First-principles data

[BLYP] RhPtZnSn [Pmmm] (remark: doubtful): mean Fermi velocity = 6.689 10⁵ m/s
[WC+SOC] tetragonal Ca2Pd [I4/mmm]: mean Fermi velocity = 4.780 10⁵ m/s
[AM05] cubic MgZr3 [Pm-3m] (remark: doubtful): mean Fermi velocity = 2.063 10⁵ m/s
[r²SCAN+rVV10] Ru2AlCu [R-3m], on the lattice of Ru2NiCu: mean Fermi velocity = 3.132 10⁵ m/s